Within PET-MAD-S 1.6 (machine-learned potential), the (100) surface of rutile GeO2 (space group P42/mnm) (8.9 Å film) is found to have an E_surf of 1.16 J/m2.

Within PBEsol, the (001) rock-salt ZrN surface (space group Fm-3m) (film 20.5 angstroms in thickness) is found to have a density of states within about 0.2 eV of the Fermi energy of 0.344 states/eV per atom.

AlBN2 (space group Cm) was studied in PBEsol, where its crystal density equals 3.372 g/cc, its mean nearest-neighbour distance equals 1.662 angstrom, its cell length a equals 10.43 angstrom, its lattice parameter b equals 2.821 angstrom, its c-axis length equals 4.975 angstrom and its lattice angle β of the conventional cell equals 117.7 deg.

TiVMnCo (space group P4mm) was studied in SevenNet-0 (machine-learned potential), where its V/N equals 12.4 Å³/atom.

Within PBE+D3(BJ), Rb3Ge3BrCl2I6 (space group Cm) is found to have a conduction-band effective mass of 0.10 m_0.

The neutral O vacancy (V_O) (next to 1 Ga and 2 Ge) in α-Ga4GeO8 (26-atom supercell) was studied in PBE0@PBE, where its calculated largest gap near EF equals 4.244 eV and its calculated occupied-unoccupied gap equals 4.244 eV.

La2AlGaO6 (space group C2/m) was studied in MACE-MPA-0 (machine-learned potential), where its V/N equals 11.6 Å³/atom.

the (100) α-ZrSi surface (space group Pnma) (film 7.0 angstroms in thickness) was studied in PBE, where its E_surf equals 2.30 J/m2.

Pb at the Ag position (Pb_Ag) in Cs2AgBiF6 (space group Fm-3m) (1-in-4 replacement) was studied in PBE0, where its calculated largest gap near EF equals 3.358 eV and its maximum spin magnetic moment on a single atom equals 0.109 Bohr magnetons.

Within PBEsol+D3, a sheet of skippenite (Bi2Se2Te) (2 layers thick) is found to have an electron affinity (EA) of 4.90 eV.

A (010) film of PtGe2 (thickness ≈ 12 Å, Pb substituted for the outermost Ge) was studied in PBE, where its density of states within about 0.2 eV of the Fermi energy equals 0.537 states/eV per atom.

Within PBEsol, AlIn2GaPAs3 (space group Pm) is found to have an E_mix (ref. In3GaPAs3 and Al3GaPAs3, both Pm) of 5.278 meV/atom.

Zr3TiGe4Si4 (space group C222) was studied in PET-OMat-S (machine-learned potential), where its bulk modulus K equals 116 GPa.

the (010) BiSbSeTe2 surface (space group Cm) (film 6.4 angstroms in thickness) was studied in PBE, where its E_surf equals 0.28 J/m2.

Within PBE+D3(BJ), a (11-20) film of CdSnSb2 (ca. 7 Å thick, in the ordered crystal's own setting, outermost Sb sites occupied by As) is found to have an E_vac − EF of 4.76 eV.

Within LDA, TiNiSi2 (space group Pmmn) is found to have a min. optical phonon freq. at Γ (imag. as negative) of 133.6 cm⁻¹.

the (110) bcc Li surface (film 12.1 angstroms in thickness) was studied in r2SCAN, where its E_surf equals 0.48 J/m2.

A sheet of PbSnS3 was studied in SCAN (remark: doubtful), where its valence band maximum below the vacuum level equals 6.75 eV.

A (100) film of ZrGa3 (about 10 Å thick, with Cd for the outermost Ga) was studied in PBEsol, where its mean nearest-neighbour distance equals 2.795 angstrom, its thickness excluding van der Waals radii equals 8.480 angstrom and its nearest-neighbor distance between a substituted site and the rest of the film equals 3.001 angstrom.

Neutral antisite Hf on the Zr sublattice (Hf_Zr) (site 1 of 3) in HfZr3SSe7 (space group P3m1) (36 atoms per supercell, pure elements as reference) was studied in MACE-MPA-0+D3(BJ) (machine-learned potential), where its energy of formation equals -0.13 eV.

Within PBEsol, the (11-20) ordered InP0.2As0.8 surface (space group R3m) (film 4.3 angstroms in thickness) is found to have a mean nearest-neighbour distance of 2.560 angstrom, a vertical distance between the film's topmost and bottommost nuclei of 2.763 angstrom and a minimum interatomic distance of 2.485 angstrom.

Within PBE, the (100) FeCoNi surface (space group I4mm) (film 6.2 angstroms in thickness) is found to have a total magnetic moment per atom of 1.77 μB per atom.

Measurements on Zr (α (hcp), P63/mmc) find a mean surface energy of 1.9 J/m². Within WC, the (0001) alpha-Zr surface (space group P6_3/mmc) (film 7.7 angstroms in thickness) (remark: doubtful: it includes the strain energy of another functional's geometry) is found to have an E_surf of 1.75 J/m2.

Within PBE, the (110) KAg3Se2 surface (space group C2/m) (film 8.5 angstroms in thickness) is found to have a mean nearest-neighbour distance of 2.638 angstrom, a vertical distance between the film's topmost and bottommost nuclei of 8.608 angstrom and a minimum interatomic distance of 2.495 angstrom.